Within DFT-r2SCAN, a quadruple perovskite GdCu3Mn4O12(110) slab (slab: large) is found to have an adsorption energy of H by r2SCAN of -1.81 eV, an adsorption energy of Cl by r2SCAN of -0.74 eV and an adsorption energy of H less that of Cl by r2SCAN of -1.07 eV.
HgW2S4 (R3, No. 146) was studied in r2SCAN+rVV10, where its net magnetic moment equals 0.00 μB/atom.
Within DFT-r2SCAN, a γ-Ca3(PO4)2(10-11) slab is found to have a surface energy of 0.88 J/m2.
Ba5Ga2 (Ibam, No. 72) was studied in DFT-PBEsol, where its volume equals 38.9 Å³/atom.
Within DFT-r2SCAN, Ti3Ta18Nb3Hg5Cd (Cmm2, No. 35) is found to have a bulk modulus of 148 GPa.
Within DFT-r2SCAN, an isolated Sb impurity in Ag9Au17Sb (Imm2, No. 44) is found to have a heat of solution of the dopant of 0.54 eV, a heat of solution of the dopant at saturation of 0.61 eV, a change of volume by one atom of the dopant of 7.2 Å³ and a binding energy of the dopant with a vacancy of 0.26 eV.
Within r2SCAN+U, BaY2MnO5 (Pnma) is found to have a computed least direct gap of 1.97 eV.
Within DFT-r2SCAN, Bi2O5 (C2/c, No. 15) is found to have a volume of 13.5 Å³/atom.
Within r2SCAN+rVV10, CsSi (I-42m, No. 121) is found to have a formation energy of -0.10 eV/atom.
Within DFT-r2SCAN, Zr8Ni32Si16C (C2/m, No. 12) (NM calculation) is found to have a computed band gap of 0.00 eV.
Within r2SCAN+rVV10, Ag2CdSi2P4 (I-4, No. 82) is found to have a net magnetic moment of 0.00 μB/atom.
Within DD-RSH-CAM with spin-orbit coupling, Ca3BiI3 (Pm-3m) is found to have a computed excess of the least direct gap over the band gap by DD-RSH-CAM of 0.00 eV.
InSi4S (R-3m, No. 166) was studied in DFT-HSE06, where its computed least direct gap equals 2.01 eV and its computed band gap with spin-orbit coupling equals 1.43 eV.
Experiment gives Mg2Sn (Fm-3m) a density of 3.53 g/cm³ (298 K). antifluorite Mg2Sn was studied in r2SCAN+rVV10, where its density equals 3.64 g/cm³, its energy above competing phases equals -55 meV/atom and its cohesive energy equals 2.61 eV/atom.
As7I3 (P-3, No. 147) was studied in r2SCAN+rVV10, where its formation energy equals -0.06 eV/atom.
InGa2Te3 (C2/m, No. 12) was studied in r2SCAN+rVV10, where its exfoliation energy equals 14.0 meV/Å².